{"compound": "Ti substituting for Si at the (114)[1-10] symmetric tilt grain boundary in C11b WSi2", "system": "most stable site, one solute atom per 0.82 nm²", "method": "DFT (r2SCAN)", "shortest Ti–Si interatomic distance involving the solute [angstrom]": 2.32, "shortest Ti–W interatomic distance involving the solute [angstrom]": 2.61, "Bader charge of the titanium solute [e]": 1.18, "Voronoi atomic volume of segregated Ti [Å3]": 14.4}